DFT results

a-InGaZnO₄ at a low density of 5.53 g/cm³, O atom (bonded to 1 In, 1 Ga and 2 Zn; 3.71 Å from the defect) at an O vacancy holding one H (charge +1; as H on metal; the missing O was bonded to 1 Ga and 2 Zn; nearest metals Ga at 1.7 Å, Zn at 1.8 Å, Zn at 2.4 Å, Zn at 3.3 Å and Zn at 3.4 Å) by r2SCAN (remark: not checked against measurements; a learned potential made the glass; without the cell's charged background, about 0.2 eV higher per unit of positive charge; with the core hole its sign may differ) → initial-state chemical shift of the O 1s binding energy from its mean in the defect-free film 0.56 eV, initial-state oxygen 1s core-electron binding energy minus that of the same atom without the defect -0.01 eV